Computed values

Within r²SCAN, SmNb3O9 (Pna21) (remark: 4f moments left out) is found to have a magnetic moment per atom of 0.00 Bohr magnetons per atom. Within r²SCAN, ordered AlAs<sub>0.125</sub>P<sub>0.875</sub> (P2/m) is found to have a magnetic moment per atom of 0.00 Bohr magnetons per atom. Within r²SCAN, Pt<sub>11</sub>Ge<sub>6</sub> (P-4m2) is found to have a magnetic moment per atom of 0.00 Bohr magnetons per atom. Ga4Se3S (P63mc) was studied in r2SCAN+rVV10, where its magnetic moment per atom equals 0.00 Bohr magnetons per atom. SrPbIn2Ge8N14 (P3) was studied in r²SCAN, where its magnetic moment per atom equals 0.00 Bohr magnetons per atom. cadmium(II) iodide (P4<sub>2</sub>/nmc) was studied in r2SCAN+rVV10, where its magnetic moment per atom equals 0.00 Bohr magnetons per atom. La3BeN3 (P4/mmm) was studied in r²SCAN, where its magnetic moment per atom equals 0.00 Bohr magnetons per atom. Within r2SCAN+rVV10, Ba2SiTe2S2 (P21/m) is found to have a magnetic moment per atom of 0.00 Bohr magnetons per atom. LiY<sub>7</sub>Cu<sub>16</sub>O<sub>32</sub> (P1) was studied in HSE (remark: the magnetic order is undecided), where its magnetic moment per atom equals 0.07 Bohr magnetons per atom. Co2NdSi2 (I4/mmm) was studied in r²SCAN (remark: 4f moments left out), where its magnetic moment per atom equals 0.00 Bohr magnetons per atom. Within r2SCANh, PdTi15Sn4O40 (P-1) is found to have a magnetic moment per atom of 0.00 Bohr magnetons per atom. Sr<sub>24</sub>Si<sub>7</sub>O<sub>36</sub>(SeO<sub>4</sub>) (P2) was studied in r²SCAN, where its magnetic moment per atom equals 0.00 Bohr magnetons per atom. KLaTh<sub>2</sub>Te<sub>4</sub> (R-3m) was studied in r²SCAN, where its magnetic moment per atom equals 0.00 Bohr magnetons per atom. BaSiC<sub>3</sub> (P6<sub>3</sub>/mmc) was studied in r²SCAN, where its magnetic moment per atom equals 0.00 Bohr magnetons per atom. Cs<sub>2</sub>LuMg<sub>2</sub>ScSe<sub>6</sub> (P2<sub>1</sub>/c) was studied in r2SCAN+rVV10, where its magnetic moment per atom equals 0.00 Bohr magnetons per atom. Within r²SCAN, FeSi15H14 (P1) is found to have a magnetic moment per atom of 0.00 Bohr magnetons per atom. Na<sub>2</sub>Ta<sub>2</sub>WS<sub>6</sub> (Cmc2<sub>1</sub>) was studied in r²SCAN, where its magnetic moment per atom equals 0.00 Bohr magnetons per atom. Within HSE, nickel stannate (R3c) is found to have a magnetic moment per atom of 0.00 Bohr magnetons per atom. Ag8PbMg16ZnGa6S32 (P-42m) was studied in r2SCANh, where its magnetic moment per atom equals 0.00 Bohr magnetons per atom. La<sub>6</sub>Mg<sub>23</sub> (Fm-3m) was studied in r²SCAN, where its magnetic moment per atom equals 0.00 Bohr magnetons per atom. TlTaF<sub>6</sub> (Pa-3) was studied in r²SCAN, where its magnetic moment per atom equals 0.00 Bohr magnetons per atom. Within r²SCAN, Ti<sub>7</sub>GeO<sub>16</sub> (Cm) is found to have a magnetic moment per atom of 0.00 Bohr magnetons per atom. Within r2SCAN+rVV10, BiBO (C2) is found to have a magnetic moment per atom of 0.00 Bohr magnetons per atom. Within r²SCAN, orthorhombic yttrium tungstate is found to have a magnetic moment per atom of 0.00 Bohr magnetons per atom.